monoclinic ordered Hf0.5Ti0.5ZrPtSi3 in Cm, constrained to the HfTiZr2Ni2Si6 lattice
functional: PBEsol
calculated band gap: 0.00 eV

trigonal Ca3Sc3Sn2TaO14 in P321
functional: HSE06
density: 4.607 g/cm³
mean distance to the nearest neighbour: 2.019 Å
lattice constant a: 8.394 Å
lattice constant c: 5.301 Å
mean distance from the Sn site to its 4 nearest neighbours: 1.946 Å

BiSbO2Se in Cmmm
functional: evGW0@r2SCAN
calculated band gap: 0.37 eV

tetragonal Sc3ZrPt2 in P4/mmm
functional: WC
density of states within about 0.2 eV of the Fermi level: 0.868 states/eV per atom

monoclinic ordered Ge1.25Si1.75C in Pm, at a pressure of 5 GPa
functional: PET-OMAD-S (machine-learned potential)
volume: 14.8 Å³/atom

monoclinic Cs2PdHg2Cl8 in C2/m
functional: HSE06
calculated band gap: 3.57 eV

orthorhombic Sc4Bi3Te in Cmmm
functional: PET-OMat-S (machine-learned potential)
volume: 27.0 Å³/atom

tetragonal K2MgBr2Cl2 in I4/mmm
functional: PBEsol
electron effective mass: 0.36 m_e

Ba2RuFeO6 in Fm-3m
functional: PET-OMat-S (machine-learned potential)
lowest optical phonon at the zone centre (negative if imaginary): 124.4 cm⁻¹

Co4Cu5 in I4/mmm
functional: EAM (force field)
lowest optical phonon at the zone centre (negative if imaginary): 153.5 cm⁻¹

hexagonal VNi3 in P6_3/mmc
functional: PBEsol+DMFT
largest lasting moment of a d shell in the paramagnet: 0.391 μB
largest instantaneous moment of a d shell: 1.932 μB
mass enhancement of the quasiparticles: 1.458

tetragonal KAgGaBO4 in I-4
functional: PBEsol
remark: doubtful
hole mass (harmonic mean over directions): 1.775 m_e

NbW3S4Se4 in P-6m2, -3% biaxial strain in the (0001) plane
functional: HSE06+D3(BJ)
calculated band gap: 0.00 eV

orthorhombic ordered RbZn1.5Cd2.5PAs2 in Fmm2, constrained to the Cs2Zn3Cd5P2As4 lattice
functional: r2SCAN
calculated smallest direct gap: 0.571 eV

monoclinic ordered HfMo0.5W0.5O5 in Pm, +1% isotropic strain within the (001) plane
functional: HSE06@PBE
calculated band gap: 2.62 eV

orthorhombic Ca8Mg6AlCd in Cmmm
functional: SevenNet-l3i5 (machine-learned potential)
lowest optical phonon at the zone centre (negative if imaginary): 18.35 cm⁻¹